Q: What does r2SCAN meta-GGA give for H at the Σ3 symmetric tilt boundary with (111) boundary plane and [11̄0] tilt axis in fcc Ir (areal solute density 1/0.77 nm⁻²) (remark: this method missed its lab check)?
A: The min E_seg vs. interstitial solute in bulk Ir (E_seg < 0: segregation favored) is -0.01 eV.